Computed values

MoO₂Cl₂* → MoO₂Cl* + Cl* on Mo(321) precovered with 7.2 Cl/nm², surface cell area 1.11 nm²; harmonic transition-state theory on r²SCAN+rVV10//rev-vdW-DF2 (remark: the same calculation in rev-vdW-DF2 missed its lab check on clean surfaces' barriers; the layer rearranges into a higher form than its reference, and a lower one may exist; the saddle is mainly another motion than the bond's breaking; may be too fast, as any rise to the separated fragments isn't counted); log10 of the forward rate constant in s⁻¹ (200 °C) 7.8; log10 of the forward rate constant in s⁻¹ (300 °C) 8.7; log10 of the forward rate constant in s⁻¹ (400 °C) 9.3; log10 of the reaction probability per collision from the gas (300 °C, if the layer doesn't block it) 0.0
reaction CH3* → CH2* + H* on Si-terminated IrSi(011) (axes b < a < c) precovered with 8.9 CH3 per nm², surface cell area 1.57 nm²; harmonic transition-state theory on RPBE//rev-vdW-DF2 (remark: the layer has a lower arrangement that the search missed); log10 of the forward rate constant in s⁻¹ (200 °C) 9.3; log10 of the forward rate constant in s⁻¹ (300 °C) 10.0; log10 of the forward rate constant in s⁻¹ (400 °C) 10.4; log10 of the backward rate constant in s⁻¹ (300 °C, per site at unit coverages) 4.5